With r2SCAN-D4//ωB97X-D3(BJ), we obtain for gaseous GeHI (name: iodogermylene) (remark: not checked against measurements) an adiabatic ionization energy of 8.78 eV and an adiabatic EA of 1.66 eV.
Calculations on NH3 adsorbate on Si(111) with a complete Si–OH termination layer (molecularly adsorbed at 0.87 per nm²) with r2SCAN+rVV10 (remark: an idealized termination) yield an E_def(surface) of 0.19 eV, a deformation energy of the adsorbate of 0.00 eV, an adsorbate-surface interaction energy relative to the deformed fragments of -0.93 eV, a non-local van der Waals contribution to the adsorption energy of -0.11 eV, a zero-point vibrational energy difference upon adsorption of 0.11 eV and a highest harmonic vibrational frequency of the adsorbate of 3591 cm^-1.
With PBEsol ΔSCF on HSE06 geometries, we obtain for the mean line of the regular Ga atoms inside the Al0.5Ga0.5N in a stack of epitaxial Al0.5Ga0.5N constrained to the in-plane lattice of its GaN(0001) substrate (remark: one small model of the interface; the alloy is an ordered stand-in; includes this model's interface dipole) a ΔE_B(Ga 2p) referenced to the average line position inside the GaN of 0.19 eV.
With r2SCAN ΔSCF on r2SCAN+rVV10 geometries, we obtain for an O atom (bonded to Mo, and to Hf of the surface) of intact adsorbed MoO2Cl2 on fluorinated monoclinic HfO2(-111), with 18.3 F per nm² (coverage 0.76 per nm²) (remark: its lab check passed, but had no case like this; the surface is metastable, as it has a lower form; a bond of the surface opens) an O 1s core-level binding energy (CLBE, from the surface's pre-adsorption vacuum level, aligned to one measured peak) of 538.19 eV, an O 1s core-level shift with respect to the substrate line of 0.35 eV, an initial-state contribution to the O 1s core-level shift relative to the substrate peak of 0.51 eV and a final-state relaxation term in BE(O 1s) − BE(substrate O 1s) of -0.16 eV.
With RPBE//rev-vdW-DF2, we obtain for the reaction Ru(CH2CHCH2)2(cod)* → Ru(CH2CHCH2)2* + cod* on Ru(0001) (cod: 1,5-cyclooctadiene) (remark: this method puts whole depositions too far uphill) a reaction energy relative to isolated adsorbed species, without coadsorbate interactions of -1.07 eV.
Calculations on the reaction Cu(dmap)2(g) + 2 Al(CH3CH(CH2)CH3)3(g) → CuAl2(s) + Hdmap(g) + CH3N(CH3)CH2C(CH3)O(g) + 6 CH3C(CH2)CH3(g) + 3 H2(g) (Hdmap: 1-dimethylamino-2-propanol, dmap: 1-dimethylamino-2-propoxide) with rev-vdW-DF2 (remark: this method missed its lab check, putting depositions too far uphill) yield an E_elec(products) − E_elec(reactants) of 3.06 eV, a Gibbs free energy of reaction at 200 °C and 1 bar partial pressure of each gas of -3.82 eV, a Gibbs free energy of reaction at 300 °C and 1 bar partial pressure of each gas of -5.06 eV and a Gibbs free energy of reaction at 400 °C and 1 bar partial pressure of each gas of -6.30 eV.
With r2SCAN+rVV10//rev-vdW-DF2, we obtain for the reaction Al(acac)(CH3)2* → Al(CH3)2* + acac* on Mo(321) (acac: acetylacetonate) (remark: this method puts whole depositions too far uphill) a reaction energy relative to isolated adsorbed species, without coadsorbate interactions of 0.00 eV.
Calculations on a Ge dangling bond (backed by two Si and one Ge) near the interface of SiO2 on relaxed Si0.5Ge0.5(001) (0.9 Å into the Si0.5Ge0.5 from interface 1, total charge 0, reaction: Ge• + HF → Ge-F + H) with LC-ωPBE (remark: one path at one site in one model; the released atom ends up bonded, not free; the products have a lower arrangement; not checked against measurements) yield a formation energy of the final state from the neutral dangling bond and gas-phase HF of 0.37 eV.
With HSE06, we obtain for hafnium-doped wurtzite GaN (18.8% of the cation sites) with 6.25% compensating cation vacancies (zero external stress, random alloy modelled by one Ga36Hf9N48 SQS, no domain walls) (remark: not checked against measurements) a piezoelectric stress constant e31 of -0.39 C m⁻², a piezoelectric stress constant e15 of -0.26 C m⁻² and a clamped-film piezoelectric coefficient e31,f of -0.87 C m⁻².
Calculations on Al(CH3CH(CH2)CH3)3Cl* → Al(CH3CH(CH2)CH3)2Cl* + CH3CH(CH2)CH3* on the Al/Co-terminated CoAl(110) surface with harmonic transition-state theory on optB88-vdW//rev-vdW-DF2 (remark: the same calculation in rev-vdW-DF2 missed its lab check on barriers; an earlier saddle may be higher) yield a log₁₀ of the forward rate constant k_f (s⁻¹) at 200 °C of 6.3, a log₁₀ of the forward rate constant k_f (s⁻¹) at 300 °C of 7.5, a log₁₀ of the forward rate constant k_f (s⁻¹) at 400 °C of 8.3 and a log10 of the reverse rate constant in s⁻¹ at 300 °C, per site at unit coverages of -0.4.
With rev-vdW-DF2//r2SCAN+rVV10, we obtain for SiCl4 adsorbed on β-Si3N4(0001) with 6.0 F and 6.0 NH per nm² (coverage 0.67 per nm², intact) (remark: not checked against measurements) an E_slab+ads − E_slab − E_ads,free of -0.32 eV.
Calculations on Si(OEt)4 adsorbed on Si0.5Ge0.5(100)-(2×1), with one Cl on each dimer atom (molecularly adsorbed at 0.82 per nm²) with HSE06-D3//r2SCAN+rVV10 (remark: not checked against measurements; one random arrangement of the alloy) yield an E_slab+ads − E_slab − E_ads,free of -0.64 eV.